Q: What does r2SCAN give for the point defect Liᵢ in monoclinic InIr₂O₆ in P2₁/m (remark: may include the filling of a band)?
A: The single-atom lithium binding energy in the host is 2.62 eV and the single-Li insertion potential is 2.62 V.

Task: estimate the r2SCAN result for interstitial Li in Gd2TiO5 in Pnma (remark: may include the filling of a band).
Answer: single-atom lithium binding energy in the host -0.19 eV and single-Li insertion potential -0.19 V